With r²SCAN, we obtain for Fe3Pd8 [C2/m] a maximum on-site magnetic moment of 3.52 Bohr magnetons, a μ_0M of 0.90 T, an abs((N_↑ − N_↓)/(N_↑ + N_↓)) at E_F of 50 % and a lowest energy among non-FM spin configurations, referenced to FM of 40 meV per magnetic atom. Calculations on Mo3B4 [Immm] with phonons alone in r2SCAN, at 300 K yield an electron MFP at 300 K from r²SCAN of 3.8 nm.